DFT results

Compound, Symmetry, System, Method, Result
TiSi, Pnma, "interstitial S diffusion, top of the minimum-energy path for diffusion along [010], 2 Si and 3 Ti in the coordination shell of S", r2SCAN, closest S-Si contact 2.08 Å; closest S-Ti contact 2.13 Å; distance between the S atom and the closest Ti site of the perfect lattice 1.49 Å; S jump distance 2.54 Å
TiSi2, Cmcm, "interstitial S, another low site, S next to 2 Si and 3 Ti, host Si displaced off the lattice sites, 1.13 Å from the nearest ideal Si site", r2SCAN, closest S-Si contact 2.08 Å; closest S-Ti contact 2.26 Å